Computed values

HSE06 on r²SCAN geometries gives an O atom (bonded to 2 In and 1 Ga; 3.96 Å from the defect) at an O vacancy (charge 0; the missing O was bonded to 1 In, 2 Ga and 1 Zn; nearest metals Ga at 1.8 Å, In at 1.8 Å, Zn at 2.5 Å, Ga at 2.5 Å and Ga at 3.5 Å) in amorphous In-Ga-Zn-O (In:Ga:Zn = 3:2:1) (remark: such values missed their lab check; a learned potential made the glass) a C_Q (e²qQ/h) of ¹⁷O of 2.03 MHz.